Compound; Space group; Case; Method; Remark; Result
indium aluminum arsenide In3AlAs4; P-43m; W substituting for Al, atomically ordered alloy; r2SCAN+rVV10; the spin is unsure; "number of unpaired electrons in the +2 charge state 1; number of unpaired electrons in the +1 charge state 2; μ_W in the PAW sphere at defect charge state q = +2 0.81 μB; μ_W in the PAW sphere at defect charge state q = +1 1.52 μB"
gallium aluminum nitride GaAl7N8; Cm; Na substituting for Al, alloy with ordered site occupancy, 2a crystallographic site with 4 adjacent nitrogen atoms, 1.90 Å away on average; DFT-r2SCAN; a lower state may be missing; "number of unpaired electrons in the -1 charge state 1; number of unpaired electrons in the -2 charge state 0.0"
monoclinic hafnium oxide; -; Mo substituting for Hf; DFT-r2SCAN; the spin is unsure; "number of unpaired electrons in the +2 charge state 0.0; number of unpaired electrons in the +1 charge state 1; number of unpaired electrons in the 0 charge state 2; number of unpaired electrons in the -1 charge state 3; number of unpaired electrons in the -4 charge state 0.0; μ_Mo in the PAW sphere at defect charge state q = +1 0.87 μB"
h-BN; P63/mmc; interstitial Si; r2SCAN+rVV10; "the spin is unsure; a lower state may be missing"; "number of unpaired electrons in the +2 charge state 0.0; number of unpaired electrons in the +1 charge state 1; number of unpaired electrons in the 0 charge state 2; number of unpaired electrons in the -1 charge state 1; number of unpaired electrons in the -2 charge state 0.0; number of unpaired electrons in the -3 charge state 1"